Calculated properties

Task: estimate the HSE06 result for KClF6 (R-3m, no. 166) (+1.6% (11-20) biaxial strain, out-of-plane dimension fixed) (remark: doubtful).
Answer: conduction-band effective mass 1.80 m0

Task: estimate the PET-MAD-S 1.6 (machine-learned potential) result for In2ZnSiO4 (C2/m) (+1.5% biaxial strain in the (001) plane).
Answer: volume 12 A^3/atom